Calculated properties

With r2SCAN+rVV10, we obtain for Mg-doped polar orthorhombic ZrO2 (Pca2₁) with Mg on 3.12% of cation sites and charge-compensating vacancies on 1.56% of O sites ((111) layer, +3% biaxial strain, one quasi-random Zr31MgO63 structure, lowest polarization-inversion path found with no constraint on the path, 32 formula units) (remark: the polar phase is strongly distorted) a cell volume per cation at the saddle point of 34.86 Å^3 and a theoretical E_gap (at the transition state) of 4.15 eV.

Calculations on Ge-doped tetragonal Hf0.5Zr0.5O2 (P42/nmc) with 6.25% of the cation sites substituted (epitaxial constraint: polar phase (001), biaxial strain -1%, orientation of lowest energy for this phase, 1 SQS, Hf15Zr15Ge2O64) with r2SCAN+rVV10 yield a volume per cation of 32.96 Å^3 and an average biaxial film stress σf (compressive negative) of -3.8 GPa.

With r2SCAN+rVV10, we obtain for Er-doped polar orthorhombic Hf0.5Zr0.5O2 (Pca2₁) with Er on 6.25% of cation sites and charge-compensating vacancies on 1.56% of O sites (zero stress, single Hf15Zr15Er2O63 SQS, homogeneous polarization switching via Pbcm, O ions crossing the cation planes) (remark: 4f levels left out) a cell volume per cation at the saddle point of 33.08 Å^3 and a theoretical E_gap (at the transition state) of 3.78 eV.

With r2SCAN+rVV10, we obtain for Y-substituted wurtzite GaN (33.3% cation-site substitution) ((0001)-oriented film at 0% epitaxial strain, biaxial, one Ga32Y16N48 special quasirandom structure, uniform switching through the hexagonal layered (h-BN-type) phase) a cell volume per cation at the saddle point of 25.90 Å^3, a c/a ratio at the saddle point of 1.525 and a theoretical E_gap (at the transition state) of 1.85 eV.

With r2SCAN+rVV10, we obtain for antipolar orthorhombic Pbca ZrO2 with an aluminum cation fraction of 18.8% and a compensating oxygen-vacancy concentration of 4.69% of O sites (cell and ions relaxed to zero stress, single Zr26Al6O61 SQS cell) a volume per cation of 32.50 Å^3.

Calculations on polar orthorhombic (Pca21) ZrO2 with Gd on 12.5% of the cation sites, Ti on 6.25% of the cation sites and compensating vacancies on 3.12% of the O sites (stress-free, one quasi-random Zr26Gd4Ti2O62 cell) with r2SCAN+rVV10 (remark: the polar phase is strongly distorted) yield a volume per cation of 34.32 Å^3 and a d_polar, anion average, referenced to fluorite sites of 0.212 Å.

With r2SCAN+rVV10, we obtain for B-substituted wurtzite GaN (20.8% cation-site substitution) (fully relaxed, one Ga38B10N48 SQS, uniform switching through the layered hexagonal (P6_3/mmc) structure) a cell volume per cation at the saddle point of 21.86 Å^3, a c/a ratio at the saddle point of 1.736 and a theoretical E_gap (at the transition state) of 2.08 eV.

With r2SCAN+rVV10, we obtain for polar orthorhombic (Pca21) Hf0.5Zr0.5O2 with uncompensated vacancies on 3.12% of the O sites (stress-free, one quasi-random Hf16Zr16O62 cell, uniform polarization reversal with oxygen crossing the cation planes, through Pbcm) a cell volume per cation at the saddle point of 32.28 Å^3 and a theoretical E_gap (at the transition state) of 2.08 eV.

With r2SCAN+rVV10, we obtain for Gd-substituted wurtzite Al0.75Sc0.25N (16.7% cation-site substitution) (σ = 0, Al28Sc12Gd8N48 SQS (one configuration), lowest path found for P reversal of 48 f.u., no constraint on the path) (remark: 4f levels left out) a cell volume per cation at the saddle point of 25.08 Å^3, a c/a ratio at the saddle point of 1.500 and a theoretical E_gap (at the transition state) of 2.89 eV.

Calculations on polar orthorhombic (Pca21) HfO2 with Ga on 18.8% of the cation sites and compensating vacancies on 4.69% of the O sites (stress-free, one quasi-random Hf26Ga6O61 cell) with r2SCAN+rVV10 yield a volume per cation of 32.68 Å^3 and a d_polar, anion average, referenced to fluorite sites of 0.205 Å.

Calculations on GaN:Sr,Ti (12.5 and 12.5 cat%, respectively), layered hexagonal structure with the layers fixed flat (cell and ions relaxed to zero stress, single Ga36Sr6Ti6N48 SQS cell) with r2SCAN+rVV10 yield a volume per cation of 24.21 Å^3 and a ratio of lattice constants c/a of 1.371.

With r2SCAN+rVV10, we obtain for As-doped wurtzite GaN (8.33% anion substitution) (unstressed, Ga48N44As4 simulation cell, polarization switching of 48 f.u. along the lowest unconstrained path identified) a cell volume per cation at the saddle point of 24.71 Å^3, a c/a ratio at the saddle point of 1.654 and a theoretical E_gap (at the transition state) of 1.66 eV.

Calculations on Mg-Ta co-doped wurtzite AlN with 16.7% Mg and 8.33% Ta on the cation sites ((0001) film, εxx = εyy = -2%, single SQS cell (Al36Mg8Ta4N48)) with r2SCAN+rVV10 yield a volume per cation of 21.44 Å^3, a ratio of lattice constants c/a of 1.636, a u_avg (wurtzite internal parameter) of 0.3778 and an average biaxial film stress σf (compressive negative) of -8.4 GPa.

Calculations on Si-doped Pbcn HfO2 (6.25 cat.% Si) (epitaxial constraint: polar phase (001), biaxial strain +3%, orientation of lowest energy for this phase, 1 SQS, Hf30Si2O64) with r2SCAN+rVV10 yield a volume per cation of 34.36 Å^3 and an average biaxial film stress σf (compressive negative) of 1.4 GPa.

With r2SCAN+rVV10, we obtain for tetragonal (P42/nmc) Hf0.5Zr0.5O2 with Sc on 6.25% of the cation sites and compensating vacancies on 1.56% of the O sites (clamped to the polar phase's (111) plane at +1% biaxial strain, in its own lowest orientation, one quasi-random Hf15Zr15Sc2O63 cell) a volume per cation of 33.48 Å^3 and an average biaxial film stress σf (compressive negative) of 1.3 GPa.

With r2SCAN+rVV10, we obtain for monoclinic HfO2, space group P21/c, doped with strontium (3.12% of cation sites) and containing 1.56% compensating oxygen vacancies (epitaxial constraint: polar phase (111), biaxial strain -1%, orientation of lowest energy for this phase, 1 SQS, Hf31SrO63) (remark: the monoclinic phase is strongly distorted) a volume per cation of 34.71 Å^3 and an average biaxial film stress σf (compressive negative) of -0.6 GPa.

With r2SCAN+rVV10, we obtain for B1-phase AlN with Zr occupying 6.25% of the cation sites and 2.08% of the cation sites vacant for charge compensation (cell and ions relaxed to zero stress, single Al44Zr3N48 SQS cell) a volume per cation of 17.06 Å^3.

Calculations on wurtzite GaN with Li on 4.17% of the cation sites and Si on 8.33% of the cation sites (stress-free, one quasi-random Ga42Si4Li2N48 cell) with r2SCAN+rVV10 yield a volume per cation of 22.17 Å^3, a ratio of lattice constants c/a of 1.626 and a u_avg (wurtzite internal parameter) of 0.3768.

With r2SCAN+rVV10, we obtain for tetragonal (P42/nmc) Hf0.5Zr0.5O2 with Y on 6.25% of the cation sites, Sc on 6.25% of the cation sites and compensating vacancies on 3.12% of the O sites (stress-free, one quasi-random Hf14Zr14Y2Sc2O62 cell) a volume per cation of 33.25 Å^3.

With r2SCAN+rVV10, we obtain for Gd-substituted wurtzite AlN (25% cation-site substitution) (fully relaxed, one Al36Gd12N48 SQS, uniform switching through the layered hexagonal (P6_3/mmc) structure) (remark: 4f levels left out) a cell volume per cation at the saddle point of 23.56 Å^3, a c/a ratio at the saddle point of 1.314 and a theoretical E_gap (at the transition state) of 1.70 eV.

Calculations on polar orthorhombic (Pca21) ZrO2 with B on 12.5% of the cation sites and compensating vacancies on 3.12% of the O sites (stress-free, one quasi-random Zr28B4O62 cell, lowest unconstrained path found for polarization reversal in 32 formula units) with r2SCAN+rVV10 (remark: the polar phase is strongly distorted; the saddle is unconfirmed) yield a cell volume per cation at the saddle point of 33.46 Å^3 and a theoretical E_gap (at the transition state) of 4.18 eV.

Calculations on polar o-Hf0.5Zr0.5O2 with 6.25% of the cations replaced by C (cell and ions relaxed to zero stress, single Hf15Zr15C2O64 SQS cell) with r2SCAN+rVV10 yield a volume per cation of 33.52 Å^3 and a d_polar, anion average, referenced to fluorite sites of 0.263 Å.

With r2SCAN+rVV10, we obtain for Ca-doped polar orthorhombic Hf0.5Zr0.5O2 (Pca2₁) with Ca on 3.12% of cation sites and charge-compensating vacancies on 1.56% of O sites ((111) thin film, in-plane biaxial strain -1%, one Zr16Hf15CaO63 quasirandom supercell, homogeneous ferroelectric switching with the path passing through the tetragonal polymorph) a cell volume per cation at the saddle point of 33.40 Å^3 and a theoretical E_gap (at the transition state) of 4.30 eV.

With r2SCAN+rVV10, we obtain for Ba-doped polar orthorhombic HfO2 (Pca2₁) with Ba on 3.12% of cation sites and charge-compensating vacancies on 1.56% of O sites (epitaxial constraint: polar phase (001), biaxial strain -2%, orientation of lowest energy for this phase, 1 SQS, Hf31BaO63) a volume per cation of 33.36 Å^3 and an average biaxial film stress σf (compressive negative) of -0.7 GPa.

With r2SCAN+rVV10, we obtain for tetragonal (P42/nmc) ZrO2 with Ca on 3.12% of the cation sites and compensating vacancies on 1.56% of the O sites (clamped to the polar phase's (001) plane at -3% biaxial strain, in its own lowest orientation, one quasi-random Zr31CaO63 cell) a volume per cation of 32.90 Å^3 and an average biaxial film stress σf (compressive negative) of -8.7 GPa.

With r2SCAN+rVV10, we obtain for hexagonal wurtzite AlN with a cation-site Mg fraction of 2.08% and an anion-site O fraction of 2.08% (fully relaxed, one Al47MgN47O SQS, uniform switching through the layered hexagonal (P6_3/mmc) structure) a cell volume per cation at the saddle point of 19.65 Å^3, a c/a ratio at the saddle point of 1.305 and a theoretical E_gap (at the transition state) of 3.87 eV.

Calculations on P42/nmc tetragonal Hf0.5Zr0.5O2, Al on 12.5% of cation sites, compensating O vacancies on 3.12% of O sites (epitaxial constraint: polar phase (001), biaxial strain 0%, orientation of lowest energy for this phase, 1 SQS, Hf14Zr14Al4O62) with r2SCAN+rVV10 (remark: the tetragonal cell is distorted, and is tetragonal only on average) yield a volume per cation of 32.95 Å^3 and an average biaxial film stress σf (compressive negative) of 1.8 GPa.

With r2SCAN+rVV10, we obtain for wurtzite GaN with Ca on 25% of the cation sites and Zr on 25% of the cation sites (stress-free, one quasi-random Ga24Ca12Zr12N48 cell) a volume per cation of 27.44 Å^3, a ratio of lattice constants c/a of 1.521 and a u_avg (wurtzite internal parameter) of 0.3966.

Calculations on Ba-doped polar orthorhombic HfO2 (Pca2₁) with Ba on 3.12% of cation sites and charge-compensating vacancies on 1.56% of O sites (cell and ions relaxed to zero stress, single Hf31BaO63 SQS cell) with r2SCAN+rVV10 yield a volume per cation of 33.42 Å^3 and a d_polar, anion average, referenced to fluorite sites of 0.289 Å.

With r2SCAN+rVV10, we obtain for Ga-substituted wurtzite Al0.67Sc0.33N (8.33% cation-site substitution) ((0001) layer, +2% biaxial strain, one quasi-random Al28Sc16Ga4N48 structure, lowest polarization-inversion path found with no constraint on the path, 48 formula units) a cell volume per cation at the saddle point of 23.36 Å^3, a c/a ratio at the saddle point of 1.459 and a theoretical E_gap (at the transition state) of 2.81 eV.

Calculations on non-polar orthorhombic (Pbcn) Hf0.5Zr0.5O2 with Mo on 12.5% of the cation sites and compensating vacancies on 6.25% of the cation sites (stress-free, one quasi-random Zr14Hf12Mo4O64 cell) with r2SCAN+rVV10 yield a volume per cation of 34.49 Å^3.

Calculations on polar orthorhombic (Pca21) Hf0.5Zr0.5O2 with Ce on 9.38% of the cation sites (stress-free, one quasi-random Zr15Hf14Ce3O64 cell, uniform polarization reversal with the polar and spacer layers swapping roles) with r2SCAN+rVV10 (remark: another path to the same state is lower) yield a cell volume per cation at the saddle point of 36.48 Å^3 and a theoretical E_gap (at the transition state) of 2.44 eV.